DFT results

Crystal	Symmetry	Case	Functional	Result	expt.
InHf<sub>2</sub>B<sub>2</sub>(110)	Cmmm	12.1-Å-thick slab	r²SCAN+SOC	surface energy 2.2 J/m2	-
rock-salt GaN	Fm-3m	(110) surface, 7.5 Å film	HSE12	ionisation energy 5.2 eV	GaN (P63mc): ionisation energy 7.5 eV (p-type; sum of electron affinity and band gap)
PdNbSi(110)	Pnma	9.7-Å-thick slab	PET-OMAD-S (machine-learned potential)	surface energy 2.4 J/m2	-
NbTa<sub>3</sub>C	C2/m	-	r²SCAN+SOC	density of states within about 0.2 eV of the Fermi energy 0.625 states/eV per atom	-
Li2TlCl3	Immm	(010) surface, 12.8 Å film	HSE	calculated minimum direct band gap 4.592 eV	-
PtCo<sub>2</sub>Te<sub>4</sub>	I4<sub>1</sub>/amd	P dopant on a Te site (P<sub>Te</sub>), sublattice concentration 1/16	GGA-PBEsol	density of states within about 0.4 eV of the Fermi energy 0.476 states/eV per atom	-
Al<sub>2</sub>BaPo<sub>4</sub>	I422	-	r²SCAN	electron band mass 0.28 m₀	-
Ru<sub>2</sub>ZrHfLa<sub>4</sub>As<sub>4</sub>O<sub>4</sub>	I-42m	-	MACE-MPA-0 (machine-learned potential)	volume 19 Å³/atom	-